Simulation summary

Q: What does PBE give for a neutral gold monovacancy (VAu) in NaLiAu₂Ge₂ (Imm2) (vs. pure elements, 24 atoms/cell) (remark: doubtful: it includes the strain energy of another functional's geometry)?
A: The defect formation enthalpy ΔH_f is 1.2 eV.

Task: estimate the PET-OMat-S+D3(BJ) (machine-learned potential) result for a neutral indium self-interstitial (Inᵢ) in In₄TeSe₂S (R3m) (vs. pure elements, 32 atoms/cell).
Answer: defect formation enthalpy ΔH_f 1.1 eV

Task: estimate the WC result for a neutral germanium monovacancy (VGe) (site 6 of 8) in ordered Sn₀.₁₂₅Si₀.₃₇₅Ge₀.₅ (Cm) (vs. pure elements, 48 atoms/cell) (remark: doubtful: it includes the strain energy of another functional's geometry).
Answer: defect formation enthalpy ΔH_f 2.7 eV

Task: estimate the AM05 result for a neutral S interstitial in Tl3SbS3 (R3m) (28-atom cell, from the pure elements) (remark: doubtful: it includes the strain energy of another functional's geometry).
Answer: defect formation enthalpy ΔH_f 0.5 eV

Q: What does PET-OMat-S (machine-learned potential) give for a neutral Ba vacancy in BaRh2 (Fd-3m) (24-atom cell, Ba-rich)?
A: The defect formation enthalpy ΔH_f is 2.4 eV.

Q: What does PBEsol give for a neutral N vacancy (site 2 of 3) in Zr6CN3 (R3) (30-atom cell, from the pure elements) (remark: doubtful: it includes the strain energy of another functional's geometry)?
A: The defect formation enthalpy ΔH_f is 4.1 eV.

Q: What does PET-OMat-S (machine-learned potential) give for a neutral zinc monovacancy (VZn) in cubic spinel ZnGa₂O₄ (vs. pure elements, 28 atoms/cell)?
A: The defect formation enthalpy ΔH_f is 6.1 eV.

Q: What does PET-OMAD-S (machine-learned potential) give for a neutral nitrogen monovacancy (VN) (next to 6 Zr) in HfZr₂CN₂ (P3m1) (vs. pure elements, 24 atoms/cell)?
A: The defect formation enthalpy ΔH_f is 3.6 eV.

Task: estimate the PET-OMAD-S (machine-learned potential) result for neutral lithium at an interstitial site (Liᵢ) in ordered In₀.₂₅Ga₀.₇₅Sb (P-43m) (vs. pure elements, 32 atoms/cell).
Answer: defect formation enthalpy ΔH_f -0.6 eV

Q: What does r2SCAN give for a neutral oxygen monovacancy (VO) (site 2 of 2) in Ti₃O (P-31c) (in the titanium-rich limit, using a cell of 48 atoms)?
A: The defect formation enthalpy ΔH_f is -0.1 eV.

Q: What does PBE give for a neutral Ti vacancy (site 2 of 2) in Ti4InC2Sb (P-6m2) (32-atom cell, from the pure elements)?
A: The defect formation enthalpy ΔH_f is 4.5 eV.

Task: estimate the PBE+D3 result for neutral lithium at an interstitial site (Liᵢ) in Sn₂GeSiO₈ (Cmm2) (vs. pure elements, 24 atoms/cell) (remark: doubtful: it includes the strain energy of another functional's geometry).
Answer: defect formation enthalpy ΔH_f -1.0 eV

Q: What does PBEsol give for a neutral Te vacancy in wurtzite ZnTe (P63mc) (36-atom cell, Zn-rich)?
A: The defect formation enthalpy ΔH_f is 2.3 eV.

Task: estimate the PBEsol result for neutral helium at an interstitial site (Heᵢ) in Ge₅C (P3m1) (in the carbon-rich limit, using a cell of 24 atoms).
Answer: defect formation enthalpy ΔH_f 0.8 eV

Task: estimate the r2SCAN result for a neutral tellurium monovacancy (VTe) in alpha-TeO₂ (P4₁2₁2) (in the tellurium-rich limit, using a cell of 24 atoms).
Answer: defect formation enthalpy ΔH_f 5.6 eV

Q: What does MACE-MPA-0+D3(BJ) (machine-learned potential) give for neutral antisite indium on the gallium sublattice (InGa) (site 1 of 3) in InGa₃SeS₃ (P3m1) (vs. pure elements, 32 atoms/cell)?
A: The defect formation enthalpy ΔH_f is 0.3 eV.